In4GaAlAs2P4 (space group Cm, #8) was studied in PET-OMAD-S (machine-learned potential), where its E_form equals -0.3 eV atom⁻¹.
Ag3Cd (space group P6_3/mmc, #194) was studied in PBEsol, where its E_form equals -0.1 eV atom⁻¹.
In4Te3S (space group Pm) was studied in MACE-MPA-0+D3(BJ) (machine-learned potential), where its E_form equals -0.3 eV atom⁻¹.
Within PBEsol, WCTe (space group Cmc2_1, #36) (remark: doubtful: it includes the strain energy of another functional's geometry) is found to have an E_form of 0.6 eV atom⁻¹.
Within PBE, H4MnO2BrCl (space group Cm, #8) is found to have an E_form of -1.0 eV atom⁻¹.
Within PBEsol, MnCo (space group P-6m2, #187) is found to have an E_form of 0.0 eV atom⁻¹.
Within SevenNet-0 (machine-learned potential), Cd3SeTe2 (space group I-4m2) is found to have an E_form of -0.5 eV atom⁻¹.
Ag2CuSn (space group P2_1/m, #11) was studied in PBEsol, where its E_form equals 0.0 eV atom⁻¹.
Within LDA, GdGaO3 (space group R3c, #161) is found to have an E_form of -3.1 eV atom⁻¹.
Within PBE, Pt2Co2Ga3Al3 (space group Pm) is found to have an E_form of -0.6 eV atom⁻¹.
Within LDA, ordered Mg0.5Cd0.25Zn0.25O (space group Pm, #6) is found to have an E_form of -2.0 eV atom⁻¹.
CuPt-ordered InAlP2 (space group R3m) was studied in PBEsol (remark: doubtful: it includes the strain energy of another functional's geometry), where its E_form equals -0.4 eV atom⁻¹.
ordered HfGe0.5Si0.5O4 (space group I-4, #82) was studied in PBEsol, where its E_form equals -3.0 eV atom⁻¹.
Within PBEsol, ordered Hf0.5Ti0.5C (space group P4/mmm, #123) is found to have an E_form of -0.9 eV atom⁻¹.
SeS (space group C2) was studied in rSCAN (remark: doubtful: it includes the strain energy of another functional's geometry), where its E_form equals 0.1 eV atom⁻¹.
Within PBE+D3(BJ), ordered BiSbS1.5Te0.75Se0.75 (space group Pm, #6) is found to have an E_form of -0.3 eV atom⁻¹.
PbSn4Se5 (space group I4/mmm, #139) was studied in PBEsol (remark: doubtful: it includes the strain energy of another functional's geometry), where its E_form equals -0.5 eV atom⁻¹.
ordered Cd0.5Hg0.5Te (space group R3m, #160) was studied in LDA (remark: doubtful: it includes the strain energy of another functional's geometry), where its E_form equals -0.2 eV atom⁻¹.
Within PBEsol, Zr4CAs4 (space group I4/mmm, #139) is found to have an E_form of -0.4 eV atom⁻¹.
Within RPBE, NaLaO2 (space group I41/amd) is found to have an E_form of -2.6 eV atom⁻¹.
Within PBE, ordered SrZr0.5Ti0.5O3 (space group I4/m, #87) (remark: doubtful: it includes the strain energy of another functional's geometry) is found to have an E_form of -3.2 eV atom⁻¹.
Within PBE+D3(BJ), ordered Ga0.25Al0.75As (space group Cc, #9) (remark: doubtful: it includes the strain energy of another functional's geometry) is found to have an E_form of -0.4 eV atom⁻¹.
Within r²SCAN+rVV10, BN (space group P-6m2, #187) is found to have an E_form of -1.5 eV atom⁻¹. As measured, BN (hexagonal, P63/mmc) has a formation enthalpy of -60.2 kcal/mol (298 K, fluorine combustion calorimetry).
ordered Mg0.25Cd0.25Zn0.5O (space group P3m1, #156) was studied in MACE-MPA-0 (machine-learned potential), where its E_form equals -1.7 eV atom⁻¹.
HfSnO4 (space group I4_1/a, #88) was studied in PBEsol (remark: doubtful: it includes the strain energy of another functional's geometry), where its E_form equals -2.6 eV atom⁻¹.
Within PET-OMat-S+D3(BJ) (machine-learned potential), ordered CdAs0.5P1.5 (space group C2, #5) is found to have an E_form of 0.0 eV atom⁻¹.
Within r2SCAN, ordered W0.25Mo0.75C (space group Imm2, #44) (remark: doubtful: it includes the strain energy of another functional's geometry) is found to have an E_form of -0.2 eV atom⁻¹.
Within LDA, Ru5Si3 (space group Pbam, #55) is found to have an E_form of -0.5 eV atom⁻¹.
Within MACE-MPA-0+D3(BJ) (machine-learned potential), AlB5N6 (space group P31m, #157) is found to have an E_form of -1.2 eV atom⁻¹.
Sn3N4 (space group I-43d, #220) was studied in r2SCAN, where its E_form equals 0.2 eV atom⁻¹.
Within PBE, M'-LuTaO4 (remark: doubtful: it includes the strain energy of another functional's geometry) is found to have an E_form of -3.3 eV atom⁻¹.
MoW2O9 (space group Cmmm) was studied in r2SCAN, where its E_form equals -2.2 eV atom⁻¹.